DFT (r2SCAN) predicts that an O atom (bonded to 3 In and 1 Ga; 3.99 Å from the defect) at interstitial H (charge +1; as a hydroxyl; nearest metals Ga at 2.5 Å, In at 2.5 Å, Ga at 2.7 Å, In at 2.7 Å and Ga at 3.0 Å) in In-Ga-O in the amorphous phase (In:Ga at. ratio 3:1) (remark: such values missed their lab check; a learned potential made the glass; includes a lasting rearrangement of the glass) has a quadrupole coupling C_Q of ¹⁷O of 2.36 MHz and a field-gradient asymmetry η of 0.47.
PBEsol ΔSCF on r²SCAN geometries predicts that the fluorine-scandium pair (Fᵢ–Sc_Ga) in hexagonal GaN (charge -1, atom: N with 3 Ga at 1.90 to 1.97 Å and 1 Sc at 2.11 Å, 2.1 Å from the defect) (remark: such values missed their lab check) has a core-level N 1s binding-energy shift (relative to the perfect crystal) of -1.09 eV.
HSE06-D3(BJ)//r²SCAN+rVV10 with a ωB97M-V cluster correction predicts that the etch step Br2(g) → Br (held as an anion, near the surface but with no covalent bond to it) + Br (on the site's own Si and its neighbour Si), with the surface's Si-Si (the named bond) parted (the first reaction of Br2 near the Si-Si chain bond of (*Si)(*SiH)SiBr2; once the site has reacted with 1 HBr) on H/Si(110) at a coverage of one H on every top-layer Si atom (1.25 nm² cell) (remark: r2SCAN+rVV10 missed its lab check on barriers; another bond may react more easily) has an activation barrier (from the adsorbed state) of 0.95 eV, a transition-state energy (relative to the separated reactants) of 0.63 eV, a reverse barrier of 0.56 eV and an overall barrier (largest rise from any state to a later one) of 0.95 eV.
DFT (PBEsol) gives ZnO (P6₃mc, no. 186) (wurtzite structure, in biaxial tension in (0001), equal strains in the plane, free along its normal) a mean in-plane true stress (at 0.8% biaxial strain) of 1.70 GPa, a mean in-plane true stress (at 2% biaxial strain) of 4.17 GPa, a mean in-plane true stress (at 4% biaxial strain) of 7.80 GPa, a mean in-plane true stress (at 5% biaxial strain) of 9.21 GPa, a mean in-plane true stress (at 6% biaxial strain) of 10.2 GPa and a mean in-plane true stress (at 6.5% biaxial strain) of 10.3 GPa.
r²SCAN+rVV10 gives the band of the C-O stretch of O bonded to C and Ru (the lower in wavenumber of 2 such; one mode per cell) at the reacting site before the step W(CO)5* → W(CO)4* + CO* (earlier: W(CO)6 dissociates at its bond to CO) on pristine Ru(0001) (1.0 nm² cell) a mean length of the stretching bonds of 1.226 Å and a Cartesian force constant between the bond's two atoms (along the bond) of 54.6 eV/Å².
DFT (r2SCAN) gives the 13 O atoms (those within 4 Å of the defect) at an O vacancy holding one H (charge +1; as H on metal; the missing O was bonded to 1 In and 2 Ga; nearest metals Ga at 1.8 Å, Ga at 1.9 Å, In at 2.1 Å, Ga at 3.0 Å and Ga at 3.3 Å) in amorphous In-Ga oxide (In:Ga = 1:2) (remark: not checked against measurements; a learned potential made the glass; without the cell's charged background, about 0.2 eV higher per unit of positive charge) a mean initial-state O 1s binding-energy shift (relative to the same atoms without the defect) of 0.26 eV.
PBEsol on rescaled r²SCAN geometries predicts that an additional N atom in a-Ti₃₅Al₁₅N₅₀ (mean over cells, without zero-point energy) (remark: not checked against measurements; an unconverged hop may be higher; exchange with the host's own atoms wasn't searched, and may be easier; for H in metallic glasses such barriers are mostly above the measured ones; a learned potential made the glass) has an activation energy of permeation (per atom, from N2 gas) of 1.36 eV and an activation energy of diffusion of 3.40 eV.
r²SCAN ΔSCF on r²SCAN+rVV10 geometries predicts that a Si atom (in Cl3Si; bonded to 3 Cl, and to Ti of the surface) of the adsorbed product of the step SiCl3* → SiCl2* + Cl* (earlier: Si2Cl6 dissociates at its bond to SiCl3; SiCl3 = trichlorosilyl) on clean TiN(100) surface (coverage 0.86 per nm²) (remark: not checked against measurements; the program warned about the relaxation's electronic state; the product may have lower forms) has a core-level Si 2p3/2 binding-energy shift (relative to Si bonded to 3 Cl and Si in gaseous Si2Cl6, after adding the adsorbate-free surface's work function) of -4.57 eV, an initial-state part of the Si 2p3/2 shift (relative to Si bonded to 3 Cl and Si in gaseous Si2Cl6, after adding the adsorbate-free surface's work function) of -2.47 eV and a final-state (screening) part of the Si 2p3/2 shift (relative to Si bonded to 3 Cl and Si in gaseous Si2Cl6, after adding the adsorbate-free surface's work function) of -2.10 eV.
optB86b-vdW predicts that an AbA BcB CaC AbA BcB CaC homostructure of 6 MoSe₂ layers (sites lettered from the bottom, anions in capitals) (remark: not checked against measurements; sensitive to the choice of valence shells) has an interlayer binding energy (per interface) of 24.98 meV/Å².
r²SCAN+rVV10 predicts that a S adatom on Ta(110) has a distance to the nearest Ta atom (at its lowest site) of 2.42 Å, a height above the clean surface's outermost atom (at its lowest site) of 1.67 Å, a Bader charge (at its lowest site) of -1.10 e and a magnitude of its Hirshfeld spin moment (at its lowest site) of 0.00 μB.
hybrid DFT (HSE06) predicts that chromium in an interstitial position (Crᵢ) in paraguanajuatite (Bi₂Se₃) (remark: a lower state may be missing; spin-orbit coupling matters here, and is left out; less sure for a partly filled d or f shell; a charge may not be stable; this method missed its lab check) has a transition level above valence band (+3/+2) of 0.23 eV and a transition level below conduction band (+3/+2) of 0.61 eV.
ωB97M-V/SMD//B3LYP-D4 predicts that the aqueous oxidation of the Si-Si bond of SiF3-SiH2PH2 (a cluster model of phosphorus-doped silicon) by HO2⁻ (3 further explicit waters, etchant at 1 mol/L, multistep oxidation) (remark: this method missed its lab check) has a gas-phase electronic part of the Gibbs energy barrier at 25 °C of 21.8 kJ/mol, a continuum solvation part of the Gibbs energy barrier at 25 °C of 22.6 kJ/mol, a zero-point part of the Gibbs energy barrier at 25 °C of -6.8 kJ/mol, a thermal enthalpy part of the Gibbs energy barrier at 25 °C of 0.8 kJ/mol and an entropic (-TΔS) part of the Gibbs energy barrier at 25 °C of -1.7 kJ/mol.